Computed values

tetragonal Ba2MgGa4Al3 in P-4m2, neutral Mg antisite on the Ba site (MgBa), 30-atom cell, chemical potentials of the pure elements by optB88-vdW (remark: doubtful: it includes the strain energy of another functional's geometry) → formation energy 2.60 eV
trigonal Li2BaSrSb2(11-20) in P-3m1, film 12.1 angstroms in thickness by TASK → ionization energy 3.46 eV
monoclinic Bi2SO6(0 0 1) in C2/c, film 15.6 angstroms in thickness by DFT (PBEsol) → electron affinity 2.67 eV
rhombohedral In2Ga2P3As in R3m, neutral Ga antisite on the In site (GaIn) (site 2 of 4), 48-site supercell by r2SCAN meta-GGA → mean outward shift of the defect site's first shell of neighbours -0.146 Å, largest shift of a host atom 0.184 Å
monoclinic LuZn12 in C2/m, Ga atom occupying a Zn lattice site (GaZn) (10-fold site), 1 in every 24 substituted by HSE06 hybrid DFT → density of states within about 0.4 eV of the Fermi level 0.187 states/eV per atom
CaIr2O6 in P-31m by r²SCAN+D3(BJ)-ATM → net magnetic moment 0.44 μB/atom
TaNbC in Pmc21 by r2SCAN meta-GGA → density of states within about 0.4 eV of the Fermi level 0.276 states/eV per atom, shear modulus (Hill average) 144.4 GPa, Young's modulus (Hill average) 364.6 GPa, energy of mixing from Nb2C and Ta2C in the Pnma structure -1.583 meV/atom, Poisson's ratio (Hill average) 0.263, longitudinal speed of sound in a polycrystal 6.282 km/s
trigonal Ti4CP2N(11-20) in P-3m1, film 6.3 angstroms in thickness by r2SCAN meta-GGA → surface energy 2.21 J/m2
orthorhombic La2Pd3ZnSn4 in C222, Ag atom occupying a Pd lattice site (AgPd) (5-fold site), 1 in every 9 substituted by PET-OMAD-S (machine-learned potential) → substitution energy 1.07 eV
Ca2Mn2P2N in C2/m by DFT (PBEsol) → bulk modulus 101 GPa
tetragonal NiCuTe(0 0 1) in P4/nmm, film 5.8 angstroms in thickness by r²SCAN+rVV10 → surface energy 0.62 J/m2
Cd2P2O7 in P-1, neutral O vacancy (site 5 of 7), 44-atom cell, from the pure elements by SevenNet-l3i5 (machine-learned potential) → formation energy 4.31 eV